Calculated properties

With GGA-PBE, we obtain for monoclinic ordered Si1.5Ge1.5N4 (space group Pm, no. 6) (ε_biax = -1.2% in the (001) plane) (remark: doubtful) a m_h* (harmonic average over directions) of 1.562 m₀ and a strain energy per atom of 4.339 meV per atom.
Calculations on orthorhombic ZrGeO4 (space group Cmmm, no. 65) with GGA-PBE yield a m_h* (harmonic average over directions) of 1.708 m₀.
Calculations on tetragonal ordered BaZr0.5Ti0.5O3 (space group P4/mmm, no. 123) (uniaxial [001] strain of +3%) with r²SCAN+rVV10 (remark: doubtful) yield a m_h* (harmonic average over directions) of 1.296 m₀.
Calculations on monoclinic ordered Mg0.75Zn0.25S (space group C2/m, no. 12) (ε_biax = -1.2% in the (010) plane) with GGA-PBEsol (remark: doubtful) yield a m_h* (harmonic average over directions) of 0.678 m₀.
Calculations on trigonal LaLuO3 (space group P3m1, no. 156) (at the lattice parameters of LaScO3) with PW91 (remark: doubtful) yield a m_h* (harmonic average over directions) of 1.208 m₀.
Calculations on tetragonal Pb2ZrSnO6 (space group I4mm, no. 107) with GGA-PBEsol yield a m_h* (harmonic average over directions) of 0.653 m₀.
With GGA-PBE, we obtain for Zr3Si3N8 (space group R3) (-4.5% biaxial strain in the (0001) plane, other dimensions held) a m_h* (harmonic average over directions) of 1.612 m₀.
With DFT-LDA, we obtain for tetragonal MgGaAlSe4 (space group I-4, no. 82) (remark: doubtful) a m_h* (harmonic average over directions) of 0.393 m₀.